{"compound": "ordered ZnTe0.25Se0.75", "space_group": "P-43m, #215", "system": "at 4 GPa", "method": "PBEsol+D3", "electron effective mass [electron masses]": 0.09}
{"compound": "InBAlN3", "space_group": "P2_1, #4", "system": "-3.6% uniaxial strain along [010], other dimensions held", "method": "HSE06@PBE", "calculated smallest direct gap [eV]": 3.883}